Simulation summary

BaY2Sc2Ru2Sn (Cmcm, no. 63) was studied in r²SCAN+rVV10, where its volume equals 25 Å³/atom.
CsZr3Te2 (Cmcm, no. 63) was studied in rev-vdW-DF2, where its energy of formation equals -0.7 eV/atom.